DFT results

1. monoclinic CsFrIn2S4 in C2: vdW-DF-cx (remark: doubtful: it includes the strain energy of another functional's geometry) formation energy referenced to the C2/c phases of FrInS2 and CsInS2 0.592 meV atom⁻¹